First-principles data

GGA-PBEsol predicts that substitutional Zn on the Cu site in intermetallic Sr3Au4Cu2 (space group C2/m) (site fraction 1/6) has a substitution energy of -0.41 eV.
LDA gives Cu substituting for Ni in Zr2NiGe2 (space group C2/m) (1 in 6) (remark: doubtful: it includes the strain energy of another functional's geometry) a substitution energy of 0.59 eV.
GGA-PBEsol gives substitutional N on the O site in CaWO4 (calcium tungsten oxide) (space group I41/amd) (site fraction 1/24) a substitution energy of 5.29 eV.
r²SCAN predicts that substitutional Co on the Pt site in intermetallic LaIrPtGa2 (space group Cmme) (site fraction 1/6) has a substitution energy of 2.20 eV.